Calculated properties

compound & space group & system & theory & result \\
\hline
cubic SiN$_2$ & Pa$\bar{3}$ & -2.4% biaxial strain in the (001) plane & PBEsol & calculated minimum direct band gap 5.593 eV \\
tetragonal Au$_3$AgIn$_3$Sb$_2$ & I$\bar{4}$m2 & - & PET-OMAD-S (machine-learned potential) & incompressibility 77 GPa \\
Ag5Te2Se & C2/c & -2.4% biaxial strain in the (001) plane & r²SCAN & strain energy per atom 6.392 meV atom⁻¹; average in-plane stress (tensile positive) -1.659 GPa \\
cubic NbSb & P2$_1$3 & - & TM & volume per atom 20 Å^3/atom \\